Calculated properties

formula & symmetry & functional & remark & result \\
\hline
intermetallic HfZn$_2$In & P4/mmm, tetragonal & r2SCAN & - & C11 185 GPa; C12 71.8 GPa; C13 70.1 GPa; C33 165 GPa; C44 71.6 GPa; C66 77.0 GPa \\
Zr3InC & Cmcm & r2SCAN & - & C44 88.7 GPa; C55 91.0 GPa; C66 94.2 GPa \\
Y2SnSi & P21/m & r2SCAN & - & C11 161 GPa; C12 30.2 GPa; C13 41.0 GPa; C22 147 GPa; C23 62.4 GPa; C33 136 GPa \\
C$_4$H$_{12}$Br$_4$Se$_2$Te & P2$_1$/c, monoclinic & r²SCAN+rVV10 & - & C46 0.7 GPa \\
intermetallic MgMnPt$_4$Al$_2$ & R$\bar{3}$m, rhombohedral & r2SCAN & elastically unstable & C11 258 GPa; C12 157 GPa; C13 120 GPa; C33 294 GPa; C44 12.8 GPa; C14 -50.5 GPa \\
AsP$_2$Sr$_2$Zn$_2$ & C2/m, monoclinic & r2SCAN & - & C46 -3.2 GPa \\
C11H10AgN3O3 & P2/c & r²SCAN+rVV10 & - & C11 31.7 GPa; C12 17.0 GPa; C13 12.9 GPa; C22 24.0 GPa; C23 11.2 GPa; C33 30.5 GPa \\
In2HfS3 & P21/m & r²SCAN+rVV10 & - & C46 -4.6 GPa \\